{"formula": "Co2 Pd2 Pt1", "sg": "#107", "xc": "EAM (force field)", "remark": "without LO-TO splitting", "ω_max(Γ) [cm⁻¹]": 273}